Simulation summary

W3GaC2 [P63/mmc, no. 194] (at 8 GPa) was studied in r2SCAN meta-GGA, where its theoretical band gap Eg equals 0.00 eV.
Within r²SCAN+D3(BJ), Cd3HgSe4 [Pm-3m, no. 221] is found to have a theoretical band gap Eg of 0.00 eV.
C20H10N2 [P-1, no. 2] (at 1.5 GPa) was studied in r²SCAN+D4 (remark: doubtful: the cell isn't fully relaxed), where its theoretical band gap Eg equals 0.85 eV.
Ca2ZrSnO6 [Pmm2] (on the lattice of Pb2ZrSnO6) was studied in DFT (PBEsol), where its theoretical band gap Eg equals 2.95 eV.